First-principles data

NbHf4N4 (I4/m), (001) surface | r2SCAN | WF: 2.87 eV
InPtMg (Pnma), (112) surface | r2SCAN | WF: 4.09 eV
Al3Pd4La2 (Cmce), (131) surface | r2SCAN | WF: 3.72 eV
Ru5V4Mg (P4/mmm), (001) surface | r2SCAN | WF: 3.44 eV
Y2ReAl3 (R-3m), (20-25) surface | r2SCAN+rVV10 | WF: 3.53 eV
Al3ZnHf2 (P63/mmc), (10-10) surface | r2SCAN | WF: 4.25 eV
Sn3NiHf5 (P63/mcm), (11-22) surface, spin-restricted | r2SCAN | WF: 3.95 eV
Al4MgLa (P6/mmm), (0001) surface | r2SCAN | WF: 3.77 eV